With r2SCAN, we obtain for Hf4AlGe (space group I422) an elastic stiffness C11 of 214 GPa, an elastic stiffness C12 of 88.9 GPa, an elastic stiffness C13 of 77.0 GPa, an elastic stiffness C33 of 258 GPa, an elastic stiffness C44 of 106 GPa and an elastic stiffness C66 of 77.0 GPa.
With r2SCAN+rVV10, we obtain for Ba3SeS2 (space group C2/c) an elastic stiffness C44 of 34.5 GPa, an elastic stiffness C55 of 34.6 GPa, an elastic stiffness C66 of 26.1 GPa, an elastic stiffness C15 of -12.1 GPa, an elastic stiffness C25 of 11.9 GPa and an elastic stiffness C35 of -0.2 GPa.
Calculations on Ni5GeAs (space group P4/mmm) with r2SCAN yield an elastic stiffness C11 of 274 GPa, an elastic stiffness C12 of 129 GPa, an elastic stiffness C13 of 173 GPa, an elastic stiffness C33 of 232 GPa, an elastic stiffness C44 of 95.2 GPa and an elastic stiffness C66 of 61.8 GPa.
With r2SCAN+rVV10, we obtain for monoclinic silicon arsenide an elastic stiffness C46 of 18.2 GPa.
Calculations on Li7Nb12O24 (space group P-1) with r2SCAN yield an elastic stiffness C44 of 27.9 GPa, an elastic stiffness C55 of 29.0 GPa, an elastic stiffness C66 of 136 GPa, an elastic stiffness C14 of 0.0 GPa, an elastic stiffness C15 of 2.8 GPa and an elastic stiffness C16 of 0.0 GPa.
Calculations on Hf3SiO8 (space group I-42m) with r2SCAN (remark: elastically unstable) yield an elastic stiffness C11 of 365 GPa, an elastic stiffness C12 of 263 GPa, an elastic stiffness C13 of 137 GPa, an elastic stiffness C33 of 368 GPa, an elastic stiffness C44 of -5.9 GPa and an elastic stiffness C66 of 107 GPa.
With r2SCAN+rVV10, we obtain for HgCdTe2 (space group Pbcn) an elastic stiffness C11 of 29.1 GPa, an elastic stiffness C12 of 15.4 GPa, an elastic stiffness C13 of 18.7 GPa, an elastic stiffness C22 of 28.6 GPa, an elastic stiffness C23 of 16.1 GPa and an elastic stiffness C33 of 32.0 GPa.
With r2SCAN, we obtain for La8RhAg2 (space group C2/m) an elastic stiffness C11 of 53.9 GPa, an elastic stiffness C12 of 33.9 GPa, an elastic stiffness C13 of 26.1 GPa, an elastic stiffness C22 of 50.7 GPa, an elastic stiffness C23 of 32.9 GPa and an elastic stiffness C33 of 43.0 GPa.
Calculations on (NH4)2SrFe(CN)6 (space group P2_1/c) with r2SCAN+rVV10 yield an elastic stiffness C44 of 8.1 GPa, an elastic stiffness C55 of 8.5 GPa, an elastic stiffness C66 of 16.7 GPa, an elastic stiffness C15 of 0.6 GPa, an elastic stiffness C25 of -0.3 GPa and an elastic stiffness C35 of 2.0 GPa.
With r2SCAN+rVV10, we obtain for RbAg3Te2 (space group C2/m) (remark: elastically unstable) an elastic stiffness C46 of 9.6 GPa.
With r2SCAN+U, we obtain for CaLaCrTaO6 (space group Pc) an elastic stiffness C11 of 256 GPa, an elastic stiffness C12 of 123 GPa, an elastic stiffness C13 of 98.7 GPa, an elastic stiffness C22 of 257 GPa, an elastic stiffness C23 of 86.1 GPa and an elastic stiffness C33 of 128 GPa.
With r2SCAN, we obtain for Ti2VC2 (space group C2/m) an elastic stiffness C44 of 95.3 GPa, an elastic stiffness C55 of 150 GPa, an elastic stiffness C66 of 131 GPa, an elastic stiffness C15 of 20.8 GPa, an elastic stiffness C25 of 9.0 GPa and an elastic stiffness C35 of -1.5 GPa.
Calculations on Ca2LaBiO6 (space group P2_1/c) with r2SCAN yield an elastic stiffness C46 of 0.8 GPa.
Calculations on Ta4CoZn (space group P4/mcc) with r2SCAN yield an elastic stiffness C11 of 315 GPa, an elastic stiffness C12 of 162 GPa, an elastic stiffness C13 of 137 GPa, an elastic stiffness C33 of 372 GPa, an elastic stiffness C44 of 109 GPa and an elastic stiffness C66 of 96.3 GPa.
Calculations on Sc2Co2Si2C (space group C2/m) with r2SCAN yield an elastic stiffness C46 of 3.6 GPa.
Calculations on Mn3CuAl4 (space group Pmmm) with r2SCAN yield an elastic stiffness C11 of 117 GPa, an elastic stiffness C12 of 78.7 GPa, an elastic stiffness C13 of 72.4 GPa, an elastic stiffness C22 of 210 GPa, an elastic stiffness C23 of 35.2 GPa and an elastic stiffness C33 of 219 GPa.